Simulation summary

Bi7Ta3O18 (space group P1, No. 1); r²SCAN (remark: signs depend on the cell's orientation); 22 component of the linear electro-optic tensor r: -1.27 pm/V; 31 component of the linear electro-optic tensor r: -1.16 pm/V; 23 component of the linear electro-optic tensor r: 1.16 pm/V; 43 component of the linear electro-optic tensor r: -0.84 pm/V; 63 component of the linear electro-optic tensor r: 0.78 pm/V; 41 component of the linear electro-optic tensor r: 0.63 pm/V
WMoTe4 (space group Cmm2); r²SCAN and r²SCAN+rVV10 (remark: signs depend on the cell's orientation); 23 component of the linear electro-optic tensor r: 0.69 pm/V; 33 component of the linear electro-optic tensor r: 0.23 pm/V; 42 component of the linear electro-optic tensor r: 0.22 pm/V; 13 component of the linear electro-optic tensor r: -0.18 pm/V; 51 component of the linear electro-optic tensor r: -0.16 pm/V
MgZnSe2 (space group Pmc2_1, No. 26); r²SCAN and r²SCAN+rVV10 (remark: signs depend on the cell's orientation); 33 component of the linear electro-optic tensor r: -1.01 pm/V; 42 component of the linear electro-optic tensor r: 0.59 pm/V; 23 component of the linear electro-optic tensor r: 0.55 pm/V; 13 component of the linear electro-optic tensor r: 0.54 pm/V; 51 component of the linear electro-optic tensor r: 0.46 pm/V
AsS5F (space group P1, No. 1); r²SCAN and r²SCAN+rVV10 (remark: signs depend on the cell's orientation); 22 component of the linear electro-optic tensor r: 1.11 pm/V; 41 component of the linear electro-optic tensor r: -0.95 pm/V; 43 component of the linear electro-optic tensor r: -0.76 pm/V; 23 component of the linear electro-optic tensor r: 0.66 pm/V; 63 component of the linear electro-optic tensor r: -0.42 pm/V; 62 component of the linear electro-optic tensor r: -0.33 pm/V
CsHgBr3 (space group P3121); r²SCAN and r²SCAN+rVV10 (remark: signs depend on the cell's orientation); 11 component of the linear electro-optic tensor r: -3.01 pm/V; 41 component of the linear electro-optic tensor r: -1.19 pm/V
Zn8TeSe7 (space group F-43m, No. 216); r²SCAN (remark: signs depend on the cell's orientation); 41 component of the linear electro-optic tensor r: 2.58 pm/V
RhSF (space group P3m1); r²SCAN and r²SCAN+rVV10 (remark: signs depend on the cell's orientation); 22 component of the linear electro-optic tensor r: -3.48 pm/V; 51 component of the linear electro-optic tensor r: -3.39 pm/V; 13 component of the linear electro-optic tensor r: -2.04 pm/V; 33 component of the linear electro-optic tensor r: 1.78 pm/V
GaAlN2 (space group P3m1, No. 156); r²SCAN (remark: signs depend on the cell's orientation); 33 component of the linear electro-optic tensor r: 1.37 pm/V; 13 component of the linear electro-optic tensor r: -0.52 pm/V; 51 component of the linear electro-optic tensor r: -0.34 pm/V; 22 component of the linear electro-optic tensor r: -0.29 pm/V
wurtzite magnesium monosulfide (space group P6_3mc, No. 186); r²SCAN (remark: signs depend on the cell's orientation); 33 component of the linear electro-optic tensor r: 1.59 pm/V; 13 component of the linear electro-optic tensor r: -0.35 pm/V; 51 component of the linear electro-optic tensor r: -0.28 pm/V
Ca3Al3SbSi2O14 (space group P321, No. 150); r²SCAN (remark: signs depend on the cell's orientation); 11 component of the linear electro-optic tensor r: 1.25 pm/V; 41 component of the linear electro-optic tensor r: 0.32 pm/V
InAsS3 (space group Cmc21); r²SCAN and r²SCAN+rVV10 (remark: signs depend on the cell's orientation); 51 component of the linear electro-optic tensor r: -27.4 pm/V; 33 component of the linear electro-optic tensor r: 6.72 pm/V; 13 component of the linear electro-optic tensor r: -3.20 pm/V; 23 component of the linear electro-optic tensor r: 1.40 pm/V; 42 component of the linear electro-optic tensor r: 0.98 pm/V
Ge2B2O5 (space group P1); r²SCAN (remark: signs depend on the cell's orientation); 11 component of the linear electro-optic tensor r: -2.21 pm/V; 23 component of the linear electro-optic tensor r: -0.65 pm/V; 21 component of the linear electro-optic tensor r: -0.57 pm/V; 33 component of the linear electro-optic tensor r: -0.47 pm/V; 32 component of the linear electro-optic tensor r: 0.42 pm/V; 52 component of the linear electro-optic tensor r: -0.35 pm/V
HfP2S6 (space group Fdd2, No. 43); r²SCAN and r²SCAN+rVV10 (remark: signs depend on the cell's orientation); 23 component of the linear electro-optic tensor r: 4.35 pm/V; 42 component of the linear electro-optic tensor r: 3.71 pm/V; 33 component of the linear electro-optic tensor r: -3.60 pm/V; 13 component of the linear electro-optic tensor r: 1.62 pm/V; 51 component of the linear electro-optic tensor r: 0.42 pm/V
Ba2TiSi2O8 (space group P4bm); r²SCAN (remark: signs depend on the cell's orientation); 51 component of the linear electro-optic tensor r: 4.71 pm/V; 13 component of the linear electro-optic tensor r: 2.81 pm/V; 33 component of the linear electro-optic tensor r: -0.63 pm/V
BaZnO2 (barium zinc oxide) (space group Pna2_1, No. 33); r²SCAN (remark: signs depend on the cell's orientation); 33 component of the linear electro-optic tensor r: -8.02 pm/V; 23 component of the linear electro-optic tensor r: 3.47 pm/V; 13 component of the linear electro-optic tensor r: 3.42 pm/V; 51 component of the linear electro-optic tensor r: 3.22 pm/V; 42 component of the linear electro-optic tensor r: 2.47 pm/V
Li2B10H10 (space group P6422); r²SCAN (remark: signs depend on the cell's orientation); 41 component of the linear electro-optic tensor r: 0.03 pm/V
Cu2InAlSe3S (space group P1, No. 1); r²SCAN (remark: signs depend on the cell's orientation); 52 component of the linear electro-optic tensor r: -1.86 pm/V; 63 component of the linear electro-optic tensor r: -1.80 pm/V; 41 component of the linear electro-optic tensor r: -1.79 pm/V; 23 component of the linear electro-optic tensor r: 1.56 pm/V; 42 component of the linear electro-optic tensor r: 1.52 pm/V; 51 component of the linear electro-optic tensor r: -1.08 pm/V
Sr2As6O11 (space group P1, No. 1); r²SCAN (remark: signs depend on the cell's orientation); 23 component of the linear electro-optic tensor r: -2.12 pm/V; 32 component of the linear electro-optic tensor r: -1.94 pm/V; 42 component of the linear electro-optic tensor r: -1.46 pm/V; 33 component of the linear electro-optic tensor r: -1.38 pm/V; 22 component of the linear electro-optic tensor r: -1.36 pm/V; 61 component of the linear electro-optic tensor r: 1.26 pm/V
SrAlSiN3 (space group P2_1, No. 4); r²SCAN (remark: signs depend on the cell's orientation); 12 component of the linear electro-optic tensor r: -0.13 pm/V; 43 component of the linear electro-optic tensor r: 0.01 pm/V
SnV4O12 (space group C2, No. 5); r²SCAN (remark: signs depend on the cell's orientation); 41 component of the linear electro-optic tensor r: -0.42 pm/V; 52 component of the linear electro-optic tensor r: -0.18 pm/V
LaSnSbO6 (space group P312, No. 149); r²SCAN (remark: signs depend on the cell's orientation); 22 component of the linear electro-optic tensor r: 0.49 pm/V; 41 component of the linear electro-optic tensor r: -0.20 pm/V
MgZnO2 (space group I-42d, No. 122); r²SCAN (remark: signs depend on the cell's orientation); 63 component of the linear electro-optic tensor r: 1.83 pm/V; 41 component of the linear electro-optic tensor r: 1.76 pm/V
WMoS4 (space group Cmm2, No. 35); r²SCAN and r²SCAN+rVV10 (remark: signs depend on the cell's orientation); 13 component of the linear electro-optic tensor r: -0.38 pm/V; 51 component of the linear electro-optic tensor r: -0.38 pm/V; 33 component of the linear electro-optic tensor r: 0.32 pm/V; 23 component of the linear electro-optic tensor r: 0.31 pm/V; 42 component of the linear electro-optic tensor r: 0.11 pm/V
BaAu2SiSeS3 (space group P1); r²SCAN and r²SCAN+rVV10 (remark: signs depend on the cell's orientation); 12 component of the linear electro-optic tensor r: 0.44 pm/V; 41 component of the linear electro-optic tensor r: 0.31 pm/V; 51 component of the linear electro-optic tensor r: -0.30 pm/V; 42 component of the linear electro-optic tensor r: -0.29 pm/V; 63 component of the linear electro-optic tensor r: 0.25 pm/V; 43 component of the linear electro-optic tensor r: 0.21 pm/V